Computed values

YAgOTe (#166) by DFT-PBEsol (remark: doubtful: differences from other cells or methods may come from unequal k-meshes, smearings or other settings; without LO-TO splitting) => highest Γ-point phonon frequency 477 cm⁻¹
NiIn₂ (#225), ε_biax = +1% in the (001) plane by DFT-PBEsol (remark: without LO-TO splitting) => highest Γ-point phonon frequency 177 cm⁻¹
Pb₄SnSe₂Te₃ (#160) by DFT-r2SCAN (remark: without LO-TO splitting) => highest Γ-point phonon frequency 139 cm⁻¹
LiFeCl₄ (#82) by HISS (remark: doubtful: it relaxed to a cell whose proportions differ from the given one's by over 8%; without LO-TO splitting) => highest Γ-point phonon frequency 384 cm⁻¹
Sc2CoAg (P4/mmm) by PET-OMat-S (machine-learned potential) (remark: doubtful: it relaxed to a cell whose proportions differ from the given one's by over 8%; without LO-TO splitting) => highest Γ-point phonon frequency 249 cm⁻¹
NiAuSn (#139), under uniaxial strain of +0.75% in the [100] direction by DFT-r2SCAN (remark: without LO-TO splitting) => highest Γ-point phonon frequency 198 cm⁻¹
MgSc₂SnO₆ (#146), pressure: 4 GPa by DFT-r2SCAN (remark: without LO-TO splitting) => highest Γ-point phonon frequency 668 cm⁻¹
InSe (C2/m), -0.75% biaxial strain in the (100) plane by r²SCAN+D3(BJ) (remark: doubtful: it relaxed to a cell whose proportions differ from the given one's by over 8%; without LO-TO splitting) => highest Γ-point phonon frequency 222 cm⁻¹; vs measured: unstrained InSe (γ (3R), R3m): highest zone-centre phonon 225 cm⁻¹ (single crystal, A1 nonpolar mode, Raman scattering)